Calculated properties

According to rev-vdW-DF2//r²SCAN+rVV10, an inhibitor layer of 1-hexyne (bound by BuCCH → C6H9* + ½ H2) on bare Cu(111) surface (1.48 nm² cell) (remark: r2SCAN+rVV10 missed its lab check on layers' densities and losses) has a reaction energy per added molecule (from 0 to 0.7 per nm²) of -0.90 eV, a reaction energy per added molecule (from 0.7 to 1.3 per nm²) of -0.94 eV, a reaction energy per added molecule (from 1.3 to 2 per nm²) of -0.98 eV, a reaction energy per added molecule (from 2 to 2.7 per nm²) of -1.04 eV, a reaction energy per added molecule (from 2.7 to 3.4 per nm²) of -0.79 eV and a reaction energy per added molecule (from 3.4 to 4 per nm²) of -0.70 eV.
At the r²SCAN+rVV10 on rev-vdW-DF2 geometries level, an ordered monolayer of the silanetriol C7H10O3Si (O-H* + R-Si(OH)3 → O-Si(OH)2R* + H2O, R = benzyl) on α-cristobalite SiO2(101) with 4.9 single silanols per nm² (remark: not checked against measurements; the silanes aren't cross-linked; a small difference, which magnifies errors) shows a reaction energy per added molecule (on going from 2.45 to 4.90 per nm², negative if favourable) of -0.8 eV.